DFT results

When a (100) slab of K2CaSn2S4 in C2/m (6.5 Å film) is calculated with r²SCAN+D3(BJ), the computed band gap is 2.03 eV.
When Cu2HgSnSe3Te in Cm is calculated with WC, the computed band gap is 0.00 eV.
When the (10-10) surface of Ti2Pt3Cu3 in R32 (4.0 Å film) is calculated with HSE12s, the computed band gap is 0.00 eV.
We ran HSE06 on V2AlN in R-3m and found that its computed band gap is 0.00 eV.
We ran HSE06 on the (001) surface of Au3Sn2Ge2 in C2/m (18.7 Å film) and found that its computed band gap is 0.00 eV.
We ran HSE06 on a (11-20) slab of GaBNP in P3m1 (7.9 Å film) and found that its computed band gap is 2.18 eV.
We ran HSE06 on MgAgP in F-43m and found that its computed band gap is 0.79 eV.
We ran rVV10 on a sheet of Zr3TaS8 in R-3m (3 layers) and found that its computed band gap is 0.00 eV.
When Hf2Sb in I4/mmm is calculated with HSE06, the computed band gap is 0.00 eV.
We ran HSE06 on a (010) slab of Tl2Cu2HfSe4 in C2/m (5.8 Å film) and found that its computed band gap is 1.65 eV.
When a (001) slab of TaPt8 in I4/mmm (7.8 Å film) is calculated with HISS, the computed band gap is 0.00 eV.
When a (010) slab of NbPd2 in Immm (7.8 Å film) is calculated with HSE03, the computed band gap is 0.00 eV.
We ran r²SCAN on Ti3WRu4 in R-3m and found that its computed band gap is 0.00 eV.
We ran r²SCAN on a (11-20) slab of Mg2CuAl in P63/mmc (10.9 Å film) and found that its computed band gap is 0.00 eV.
When the (11-20) surface of RbLi2BiCl6 in R-3 (13.1 Å film) is calculated with HISS (remark: doubtful: the cells may differ in a second way, such as a distortion that only some of them made, so their differences needn't come from the stated change), the computed band gap is 4.80 eV.
When NaLi2Ca6N3Se3 in C2/m is calculated with HSE06, the computed band gap is 1.80 eV.
When Al8SiCN4S2 in Amm2 is calculated with PBEsol+D3(BJ), the computed band gap is 0.00 eV.
When a slab cut parallel to the (10-10) plane of YbAuSb (about 8 Å thick, with Cu for the outermost Au) is calculated with HSE06 (remark: doubtful), the computed band gap is 0.61 eV.
We ran HSE12 on a (11-20) slab of Sc4Zn3Al in R-3m (4.7 Å film) and found that its computed band gap is 0.00 eV.
When a (10-10) film of Rb2LiCrI6 (about 14 Å thick (on the ordered crystal's own axes)) is calculated with HSE06, the computed band gap is 2.06 eV.
Experiment gives bulk ScCo (CsCl type, Pm-3m) a band gap of 0 eV (a metal, no gap). When a (110) slab of B2 ScCo (10.9 Å film) is calculated with PBEsol+DMFT, the computed band gap is 0.00 eV.
We ran r²SCAN on Cd2Ir2AlSn3 in Cm and found that its computed band gap is 0.00 eV.
When a (110) slab of SrMg4 in I4/m (20.3 Å film) is calculated with HSE06, the computed band gap is 0.00 eV.
We ran MS-PBEl on a (110) slab of RhSn4 in Ccce (8.3 Å film) and found that its computed band gap is 0.00 eV.